Formula  Space group  System  Method  Remark  Result
Ge13Sn  P1  antimony on the germanium site (Sb_Ge) (site 12 of 13), 1 of 26 replaced  DFT (r2SCAN)  -  N(E) within ~0.4 eV of E_F 0.190 states/eV per atom
C5Ta4V  I4/mmm  oxygen on the carbon site (O_C) (next to 6 Ta), 1 of 25 replaced  DFT-PBEsol  doubtful: the cells may differ in a second way, such as a distortion that only some of them made, so their differences needn't come from the stated change  N(E) within ~0.4 eV of E_F 0.407 states/eV per atom
GaPdY2  P21/m  gold on the palladium site (Au_Pd), 1 of 8 replaced  DFT (r2SCAN)  -  N(E) within ~0.4 eV of E_F 0.621 states/eV per atom
HfOsP  P31m  neutral phosphorus vacancy (V_P) (next to 3 Hf and 6 Os), supercell of 27 atoms  DFT (r2SCAN)  -  N(E) within ~0.4 eV of E_F 0.332 states/eV per atom
Cu5IrNi  Cm  -  DFT (r2SCAN)  -  N(E) within ~0.4 eV of E_F 0.656 states/eV per atom
PdZn7  Fm-3m  aluminum on the zinc site (Al_Zn) (next to 12 Zn), 1 of 28 replaced  r²SCAN+SOC  -  N(E) within ~0.4 eV of E_F 0.264 states/eV per atom
platinum ditelluride  P-3m1  zinc on the platinum site (Zn_Pt), 1 of 9 replaced  SOGGA11  doubtful: it relaxed to a cell whose proportions differ from the given one's by over 8%  N(E) within ~0.4 eV of E_F 0.420 states/eV per atom
Co3Mo2Ru3  P-6m2  niobium on the molybdenum site (Nb_Mo) (site 2 of 2), 1 of 6 replaced  hybrid DFT (HSE06)  -  N(E) within ~0.4 eV of E_F 0.476 states/eV per atom
IrSiY  Pnma  hafnium on the yttrium site (Hf_Y), dopant: Hf, 12.5%  DFT-PBEsol  -  N(E) within ~0.4 eV of E_F 0.433 states/eV per atom
CoFe2Ni2Pt3  Pmmm  neutral cobalt antisite on the platinum site (Co_Pt) (next to 4 Fe, 4 Ni and 4 Pt), supercell of 32 atoms  DFT-PBEsol  -  N(E) within ~0.4 eV of E_F 0.812 states/eV per atom; spin polarisation of the electronic states near the Fermi level -38.05 %; net μ_spin per cell 42.19 μB; largest on-site spin moment 3.017 μB
W3MoGe2Si6  Pm  neutral Si vacancy (next to 2 Ge, 3 Si and 5 W), 24-atom cell  DFT (r2SCAN)  -  N(E) within ~0.4 eV of E_F 0.347 states/eV per atom
Cu3In2PdZr2  P-4m2  neutral palladium vacancy (V_Pd), supercell of 32 atoms  DFT-PBEsol  -  N(E) within ~0.4 eV of E_F 0.313 states/eV per atom